Simulation summary

Calculations on monoclinic Ba₂AlGeP (space group P2₁/m, monoclinic) with DFT-r2SCAN yield an average distance from the Ge site to its 2 nearest neighbors of 2.557 Å.